compound & symmetry & method & volume [Å³ per atom] \\
\hline
BaCuGe3 & I4mm & PET-OMat-S (machine-learned potential) & 21.8 \\
LaCoBC & P4/nmm & PBEsol & 13.2 \\